Calculated properties

Sb4SeS [No. 164] by PET-MAD-S 1.6 (machine-learned potential) (remark: doubtful: it includes the strain energy of another functional's geometry) => E_f -0.11 eV/atom
Y2CoGa8 [No. 123] by MACE-MPA-0 (machine-learned potential) => E_f -0.50 eV/atom
V5InC2 [No. 71] by r2SCAN+rVV10 (remark: doubtful: it includes the strain energy of another functional's geometry) => E_f -0.37 eV/atom
KHg2Cl5 [No. 71] by PET-MAD-S 1.6 (machine-learned potential) => E_f -1.07 eV/atom
LaInGeN2O2 [No. 156] by PBEsol => E_f -1.02 eV/atom
CS2 [P63/mmc] by LDA => E_f 1.50 eV/atom
HgPb4SSe4 [No. 87] by rSCAN (remark: doubtful: it includes the strain energy of another functional's geometry) => E_f -0.55 eV/atom
Ca2CuInO3S [No. 129] by MACE-MPA-0 (machine-learned potential) => E_f -1.84 eV/atom
Be2Ge2PSbAs2 [No. 6], P1-ordered, unlike-pair fraction 50% by r2SCAN+rVV10 (remark: doubtful: it includes the strain energy of another functional's geometry) => E_f -0.12 eV/atom
CdGa4P4Se [No. 8] by r2SCAN => E_f -0.52 eV/atom
Ti2WAl2 [No. 12] by PBEsol => E_f -0.25 eV/atom
Cd2Hf3O8 [No. 12] by r2SCAN => E_f -3.02 eV/atom
CuNiO2 [No. 166] by MS0 (remark: doubtful: it includes the strain energy of another functional's geometry) => E_f -0.98 eV/atom
Ti5Ni6Al [No. 71] by r2SCAN => E_f -0.42 eV/atom
Cd6S2Se3Te [No. 8] by PBEsol => E_f -0.53 eV/atom
IrCo11 [No. 189] by r2SCAN => E_f 0.00 eV/atom